DFT results

At the hybrid DFT (HSE06) level, an Al atom (bonded to 5 O at 1.81 to 1.98 Å; 5.6 Å into the amorphous Al2O3 from the interface) in a stack of amorphous Al2O3 with an amorphous HfO2 overlayer (remark: one small model of the interface) shows an intrinsic-atomic-orbital (IAO) charge of Al (ground state) of 1.32 e.